Simulation summary

With r2SCAN+rVV10, we obtain for C2H8Li2N8O8 (C2/c, monoclinic) a mean Bader basin volume (Li) of 3.1 Å³, a mean Bader basin volume (C) of 4.9 Å³, a mean Bader basin volume (O) of 16.1 Å³, a mean Bader basin volume (N) of 10.5 Å³ and a mean Bader basin volume (H) of 2.0 Å³.
Calculations on Sn3Co3Li4Sb2O16 (Cm, monoclinic) with r2SCAN+U yield a mean Bader basin volume (Li) of 3.2 Å³, a mean Bader basin volume (Co) of 9.2 Å³, a mean Bader basin volume (Sn) of 10.0 Å³, a mean Bader basin volume (Sb) of 9.5 Å³ and a mean Bader basin volume (O) of 13.9 Å³.